crystal	symmetry	system	lab value	method	remark	result
Ge<sub>3</sub>Si<sub>3</sub>N<sub>8</sub>	Pm, monoclinic	Ga<sub>Ge</sub> (site 2 of 3), 1 in 6	-	DFT-PBEsol	-	energy of substitution 1.2 eV
zinc-blende InSb	F-43m	(110) surface, 11.6 Å film	ionisation energy = 4.84 eV (single crystal, (110) face, 1x1 surface)	DFT-r2SCAN	-	valence band maximum below the vacuum level 4.7 eV
Ba<sub>3</sub>LaAs<sub>2</sub>	Immm, orthorhombic	-	-	PET-OMAD-S (machine-learned potential)	-	V/N 34 Å³ per atom
rock-salt BaO	-	neutral V<sub>Ba</sub>, 32-atom cell, Ba-rich	-	PBE+D3(BJ)	doubtful: it includes the strain energy of another functional's geometry	formation enthalpy 7.1 eV
CaBrCl	P2/m, monoclinic	(110) face, 14.2 Å film	-	DFT-r2SCAN	-	EA 2.1 eV
FeCoB<sub>2</sub>	Amm2, orthorhombic	-	-	DFT-PBE	-	lattice constant a 3.003 angstrom; length of lattice vector b 2.883 angstrom; unit-cell edge length c 7.321 angstrom; theoretical density 7.145 g/cm3; mean distance to the closest neighbouring atom 1.969 angstrom; shortest interatomic distance 1.835 angstrom
GaAl<sub>3</sub>O<sub>6</sub>	R-3, rhombohedral	-	-	DFT-PBEsol	-	V/N 9 Å³ per atom
CoMnN<sub>2</sub>	R3m, rhombohedral	(11-20) face, 4.5 Å film	-	SevenNet-l3i5 (machine-learned potential)	-	surface energy per unit area 1.1 J m⁻²
NaBiTi2O6	R3	neutral Ti vacancy (6-fold site), 30-atom cell	-	DFT-r2SCAN	-	avg. 1NN radial relaxation around the defect (+ outward, − inward) 0.275 angstrom; max. displacement of host atoms 0.612 angstrom
PbSnO<sub>2</sub>	P4/nmm, tetragonal	2D form, 2 layers	-	DFT (LDA)	-	valence band maximum below the vacuum level 5.5 eV
SnGeSb4Te8	P2/m	sheet, 1 layer	-	DFT-r2SCAN	-	EA 4.1 eV
vacancy-ordered double perovskite Cs<sub>2</sub>TeCl<sub>6</sub>	-	Bi<sub>Te</sub>, 1 in 4	-	DFT-r2SCAN	-	energy of substitution -0.6 eV
CGeSi<sub>4</sub>	Imm2, orthorhombic	-	-	PET-MAD-S 1.6 (machine-learned potential)	-	V/N 17 Å³ per atom
ZnTe	-	(110) film, about 9 Å thick	-	DFT-PBE	-	lattice constant a 4.370 angstrom; length of lattice vector b 6.180 angstrom; mean distance to the closest neighbouring atom 2.627 angstrom; distance between the outermost atomic planes 6.985 angstrom
Ba2Si	Fm-3m	-	-	DFT-r2SCAN	-	lattice constant a 8.023 angstrom; theoretical density 3.894 g/cm3; mean distance to the closest neighbouring atom 3.474 angstrom; shortest interatomic distance 3.474 angstrom
H<sub>6</sub>AlO<sub>4</sub>Cl	C2/c, monoclinic	neutral Cu<sub>i</sub>, 48-atom cell, from the pure elements	-	DFT-PBEsol	-	formation enthalpy 3.5 eV
YZrPt2	Amm2	(010) surface, 7.0 Å film	-	PW91	-	density of states within about 0.2 eV of the Fermi energy 0.508 states/eV per atom
YNiSi3	Cmmm	-	-	DFT-PBEsol	-	density of states within about 0.2 eV of the Fermi energy 0.275 states/eV per atom
CoNi<sub>3</sub>Si<sub>8</sub>	Pmmm, orthorhombic	Cu<sub>Ni</sub> (site 2 of 2), 1 in 6	-	DFT (LDA)	-	density of states within about 0.4 eV of the Fermi energy 0.248 states/eV per atom
NiAs-type MoN	-	(10-10) face, 10.0 Å film	-	DFT-PBE	doubtful: it includes the strain energy of another functional's geometry	surface energy per unit area 1.4 J m⁻²
Ga<sub>2</sub>Al<sub>3</sub>	Immm, orthorhombic	(010) face, 10.3 Å film	-	DFT (LDA)	doubtful: it includes the strain energy of another functional's geometry	surface energy per unit area 0.9 J m⁻²
BN	Fmm2, orthorhombic	2D form, 3 layers	-	DFT (LDA)	-	valence band maximum below the vacuum level 6.0 eV
TiAl<sub>4</sub>	Immm, orthorhombic	(001) face, 14.0 Å film	-	DFT-PBE	-	density of states within about 0.2 eV of the Fermi energy 0.838 states/eV per atom
LaSi<sub>2</sub>NbO<sub>8</sub>	I-4m2, tetragonal	-	-	DFT-r2SCAN	-	calculated largest spacing between adjacent energy levels near the Fermi level 2.657 eV; calculated HOMO-LUMO gap 2.657 eV